First-principles data

crystal; symmetry; case; theory; formation energy [eV]
YAl4N5; R3m, rhombohedral; neutral nitrogen vacancy, N-rich; r2SCAN; 3.4